Calculated properties

- antiferrodistortive strontium titanate, Ag-for-Ti substitution, net spin 0 μB at charge +1 and 1 μB at charge 0: r²SCAN (remark: the same atoms are lower as another defect; one charge is never the lowest (negative U); depends on the cell's size; may include a distortion of the host itself; this method missed its lab check) E(1+/0) - E_VBM 0.57 eV, E_CBM - E(1+/0) 1.74 eV
- 3C-silicon carbide, Au-for-Si substitution, net spin 2 μB at charge +1 and 3 μB at charge 0: HSE06 E(1+/0) - E_VBM 0.55 eV, E_CBM - E(1+/0) 1.67 eV
- 2H-molybdenum diselenide, Au in an interstitial position: G0W0@r2SCAN + r2SCAN+rVV10 relaxation energies (remark: a lower state may be missing; spin-orbit coupling matters here, and is left out; less sure for a partly filled d or f shell; not converged with the cell's size; not checked against measurements) E(1+/0) - E_VBM 1.02 eV
- ferroelectric lithium niobate, Ag-for-Nb substitution: HSE06 (remark: less sure for a partly filled d or f shell; an unsure finite-size correction; a charge may not be stable; the carriers may be the host's own; the host's gap is unsure) E(6+/5+) - E_VBM 0.40 eV, E_CBM - E(6+/5+) 4.73 eV
- H adatom defect in free-standing monolayer TiS3: dielectric-dependent range-separated hybrid r2SCAN (remark: the same atoms are lower as another defect; such values missed their lab check) E(0/1-) - E_VBM 1.13 eV, E_CBM - E(0/1-) 0.37 eV, charge-state transition energy E(0/-1) on the absolute vacuum scale -4.89 eV
- zinc-blende ZnS [#216], complex formed by a Na-for-Zn substitution and an Ag-for-Zn substitution, in its lowest form at each charge: HSE06 (remark: the pair may not be bound; not checked against measurements) E(1-/2-) - E_VBM 1.28 eV, pressure coefficient of the (-1/-2) charge transition level with respect to the valence band edge 10 meV/GPa, ∂(E_CBM − ε(-1/-2))/∂P 53 meV/GPa
- monoclinic hafnium oxide [#14], complex formed by a Sn-for-Hf substitution and a La-for-Hf substitution, in its lowest form at each charge: DD-r2SCAN (remark: not checked against measurements) E(0/1-) - E_VBM 1.46 eV, pressure coefficient of the (0/-1) charge transition level with respect to the valence band edge 8 meV/GPa, ∂(E_CBM − ε(0/-1))/∂P 0 meV/GPa
- lone Al adatom on free-standing phosphorene-like (puckered) monolayer SnSe: rev-vdW-DF2 (remark: such values missed their lab check) E(2+/1+) - E_VBM -0.60 eV, E_CBM - E(2+/1+) 1.61 eV, charge-state transition energy E(+2/+1) on the absolute vacuum scale -5.13 eV, E(1+/1-) - E_VBM 0.94 eV, E_CBM - E(1+/1-) 0.07 eV, charge-state transition energy E(+1/-1) on the absolute vacuum scale -3.59 eV
- hexagonal gallium nitride, complex formed by a Ga vacancy and a Be-for-Ga substitution, in its lowest form at each charge: r²SCAN (remark: the pair may not be bound; not checked against measurements) E(2-/3-) - E_VBM 1.73 eV, pressure coefficient of the (-2/-3) charge transition level with respect to the valence band edge 7 meV/GPa, ∂(E_CBM − ε(-2/-3))/∂P 28 meV/GPa
- diamond cubic Si [Fd-3m], Ga on Si's site next to Ga on Si's site, net spin 0 μB at charge 0 and 1 μB at charge -1: HISS (remark: this method missed its lab check) E(0/1-) - E_VBM 0.71 eV, E_CBM - E(0/1-) 0.71 eV
- rutile MgF2 [P42/mnm], interstitial Pt: HSE06 (remark: a lower state may be missing; spin-orbit coupling matters here, and is left out; less sure for a partly filled d or f shell; the host's gap may be too narrow; this method missed its lab check) E(3+/2+) - E_VBM 1.95 eV, E_CBM - E(3+/2+) 7.52 eV, E(2+/1+) - E_VBM 4.09 eV, E_CBM - E(2+/1+) 5.38 eV, E(1+/0) - E_VBM 5.20 eV, E_CBM - E(1+/0) 4.27 eV
- bixbyite indium oxide [#206], N-for-O substitution, net spin 1 μB at charge 0 and 0 μB at charge -1: HSE06 E(0/1-) - E_VBM 1.92 eV, E_CBM - E(0/1-) 0.68 eV